1. AgLuSb2 (P4/nmm): r2SCAN density 9.16 g/cm³, energy above competing phases 36 meV/atom, cohesive energy 3.64 eV/atom, states at Fermi level 0.26 per eV per atom
2. chalcopyrite AgGaSe2 (I-42d): r2SCAN density 5.60 g/cm³, cohesive energy 3.23 eV/atom; vs experiment: density 5.741 g/cm³ (tetragonal, single crystal), cohesive energy 3.651 eV per atom (mass spectrometry)
3. CrGe15O48Sr16 (Fm-3m): r2SCANh density 6.31 g/cm³, energy above competing phases 79 meV/atom
4. B2Pd5 (C2/c): r2SCAN density 10.56 g/cm³, energy above competing phases 8 meV/atom, cohesive energy 4.95 eV/atom, states at Fermi level 0.31 per eV per atom; vs experiment: density 10.684 g/cm³ (X-ray)
5. Cu3ScO6 (Cmmm): r2SCAN density 5.43 g/cm³, energy above competing phases 51 meV/atom, cohesive energy 4.66 eV/atom
6. AlCY (Cmcm): r2SCAN density 4.32 g/cm³, energy above competing phases 5 meV/atom, cohesive energy 5.62 eV/atom, states at Fermi level 0.12 per eV per atom
7. Pd12Cu6Ga (R-3): r2SCAN density 10.87 g/cm³, energy above competing phases 33 meV/atom, cohesive energy 4.12 eV/atom, states at Fermi level 0.65 per eV per atom
8. Sn2(BF4)F3 (Pnma): r2SCAN+rVV10 density 4.15 g/cm³, energy above competing phases -7 meV/atom, cohesive energy 4.68 eV/atom
9. BaBiKO4 (I4mm): r2SCAN+rVV10 density 6.30 g/cm³, energy above competing phases -22 meV/atom, cohesive energy 4.34 eV/atom
10. CdLa2Ni2 (Cmmm): r2SCAN density 7.34 g/cm³, energy above competing phases -12 meV/atom, cohesive energy 3.99 eV/atom, states at Fermi level 0.72 per eV per atom
11. ScSeF (Cmcm): r2SCAN density 4.33 g/cm³, energy above competing phases 48 meV/atom, cohesive energy 5.42 eV/atom
12. ScHfB4 (Pmmm): r2SCAN density 7.42 g/cm³, energy above competing phases -1 meV/atom, cohesive energy 6.86 eV/atom, states at Fermi level 0.19 per eV per atom